Crystal, System, Theory, Remark, Result
amorphous InGaZnO4, "reaction Ga-O + H2O → Ga-OH + H-O of one molecule with one Ga-O bond, at one 1.87 Å bond picked as typical, with the attacked Ga bonded to 5 O, and the leaving O to 1 Ga, 2 Zn and 1 In at angles of 103°, 106° and 131° to the bond, in the product", r2SCAN+rVV10, a learned potential made the glass; other bonds change too; the attacked bond doesn't fully break, d(Ga–O) between the attacked and leaving atoms 1.93 Å; interatomic distance from the attacked Ga center to the O of the reacting molecule 1.98 Å; r(O_mol···H_transferred) 3.28 Å; distance between the leaving O and the transferred H 1.04 Å
glassy Ga2O3, "reaction Ga-O + NH3 → Ga-NH2 + H-O of one molecule with one Ga-O bond, one site picked for a low TS, d(Ga–O) = 1.78 Å, CN(attacked Ga) = 4 O, CN(leaving O) = 2 Ga, θ(Ga–O–Ga) = 140°, pre-reactive complex", r2SCAN+rVV10, a learned potential made the glass; other bonds change too, d(Ga–O) between the attacked and leaving atoms 1.90 Å; interatomic distance from the attacked Ga center to the N of the reacting molecule 1.93 Å; r(N_mol···H_transferred) 1.02 Å; distance between the leaving O and the transferred H 3.40 Å